Compound  Case  Functional  Remark  Site-averaged initial-state O 1s CLBE shift relative to the same sites without the defect [eV]
amorphous InGaZnO$_4$ generated with a cooling rate of 3 K/ps  17 O atoms (those within 4 Å of the defect) at an O vacancy holding two H (charge 0; as two H on metals; the missing O was bonded to 3 Ga; nearest metals Ga at 1.6 Å, Ga at 2.1 Å, Ga at 2.8 Å, Ga at 2.9 Å and Zn at 3.3 Å)  r²SCAN  not checked against measurements; a learned potential made the glass; includes a lasting rearrangement of the glass  -0.13